Ti₂S₃Se (Cm), two-dimensional crystal, 3 layers by PBE+rVV10L (remark: doubtful) => IP 6.0 eV
thortveitite (scandium disilicate) by GGA-PBEsol => separation of the closest pair of atoms 1.619 angstrom
MoSiC₂ (P4̄m2), neutral C on the Si site, under +1% of biaxial strain in the (001) plane (on the ordered crystal's own axes), 32-atom cell, from the pure elements by PET-MAD-S 1.6 (machine-learned potential) => formation enthalpy 3.6 eV
LiTi₃S₆ (P3̄m1), neutral vacancy on the Ti sublattice (site 1 of 2), 30-atom cell by PBE+D3(BJ) => average outward displacement of the defect's nearest neighbors -0.025 angstrom, maximum host-atom displacement 0.057 angstrom